| Formula | Symmetry | System | Theory | Remark | Result |
|---|---|---|---|---|---|
| Co3NiCu2 | #187 | - | EAM (force field) | - | elastic tensor component C44 52.95 GPa; Poisson's ratio (Voigt–Reuss–Hill average) 0.310; v_L (polycrystal) 5.140 km s⁻¹; isotropic aggregate V_S 2.700 km s⁻¹; elastic Debye temperature θ_D 399.8 K |
| Y2AgSn | P4/mmm | Cu substituting for Ag, 1 in 8 | PBEsol | - | substitution energy 0.4 eV |
| In3GaSe3S | - | Zn substituting for Ga in a sheet, 1 in 4 | r2SCAN+rVV10 | - | CBM depth below vacuum 5.6 eV |
| Hf5TiN6 | #10 | C_{N} (site 4 of 4), 1 out of 12 | r2SCAN | - | density of states within about 0.4 eV of the Fermi energy 0.320 states/eV per atom |
| orthorhombic lanthanum indate | #62 | - | revTPSS | - | calculated bandgap energy 2.9 eV |
| Ir4Ni2Pd3 | #71 | - | HSE06 | - | calculated bandgap energy 0.0 eV |
| ScAgZn2 | #216 | (110) surface, 6.8 Å thick layer | HSE06 | doubtful: it includes the strain energy of another functional's geometry | surface energy 1.2 J/m² |
| CaZrIr4Si4 | #123 | - | r2SCAN | - | density of states within about 0.4 eV of the Fermi energy 0.282 states/eV per atom |
| ScAuZnAl | - | (110) film, about 9 Å thick, with Li for the outermost Zn | HSE06 | - | density of states within about 0.2 eV of the Fermi energy 0.433 states/eV per atom |
| RhPdCuIn | #216 | v_{In}^×, 32 atoms per supercell, pure elements as reference | PBEsol | doubtful | ΔE_f 3.7 eV |
| WMo3S2Te6 | #8 | v_{S}^× (next to 3 Mo), 24 atoms per supercell, pure elements as reference | revTPSS | doubtful: it includes the strain energy of another functional's geometry | ΔE_f 3.5 eV |
| AuAl | Pnma | Tl substituting for Al, 12.5% Tl | PBEsol | - | density of states within about 0.4 eV of the Fermi energy 0.233 states/eV per atom |